{"compound": "TaV5SiC3", "space_group": "P3m1, No. 156", "method": "GGA-PBEsol", "total magnetic moment per atom [μB per atom]": 0.08}